crystal & space group & case & functional & result & experiment \\
\hline
InGaS$_{2}$ & P$\bar{3}$m1 & nanosheet, 1 monolayer & PBE+D3 & directionally averaged hole effective mass (harmonic mean) 3.398 mₑ & - \\
PtNi$_{6}$ & C2/m & (100) face, thickness t = 14.9 Å & DFT-LDA & net spin moment 0.60 μ_B/atom & - \\
HfTiO$_{4}$ & P2/c & - & DFT (PBEsol) & a-axis lattice constant 5.459 Å; length of lattice vector b 5.469 Å; length of lattice vector c 5.728 Å; crystal density 6.398 g/cm3; mean NN distance 1.945 Å; angle between the a and c axes of the conventional cell 118.2 ° & HfTiO4 (Pbcn): density 7.21 g/cm³ \\
NiSi & Pmmn & (100) face, thickness t = 8.8 Å & DFT (PBEsol) & specific surface energy 1.81 J/m^2 & - \\
ilmenite NaSbO3 & R-3 & - & MACE-MPA-0+D3(BJ) (machine-learned potential) & formation energy per atom -1.89 eV per atom & - \\
Sn$_{2}$Si$_{4}$C$_{5}$Ge & Cm & neutral $\mathrm{C_{i}}$ center, vs. pure elements, 36 atoms/cell & PET-OMAD-S (machine-learned potential) & defect formation energy 3.72 eV & - \\
Si$_{2}$C$_{3}$ & I$\bar{4}$m2 & $\mathrm{B_{C}}$ center (site 4 of 4), sublattice concentration 1/30 & DFT (PBE) & a-axis lattice constant 2.987 Å; length of lattice vector c 21.57 Å; average nearest-neighbor distance at the 4-coordinate dopant site 1.909 Å; relative change in mean atomic volume 0.815 % & - \\
VWC & Pmn2$_{1}$ & - & PET-OMAD-S (machine-learned potential) & K$_{0}$ 277 GPa & - \\